First-principles data

When a (110)-oriented V₅Ir₄Pt surface (P4/mmm) (7.7 Å film) is calculated with r2SCAN, the surface energy is 3.17 J/m2.